Task: estimate the PET-MAD-S 1.6 (machine-learned potential) result for Sn2SiGe (space group P-4m2).
Answer: energy of mixing from SiGe3 and Sn3Si in the P-4m2 structure 13.75 meV/atom

Task: estimate the PBE result for Sn5Si2Ge (space group I-42m) (remark: doubtful: it includes the strain energy of another functional's geometry).
Answer: energy of mixing from SiGe3 and Sn3Si in the P-4m2 structure 6.506 meV/atom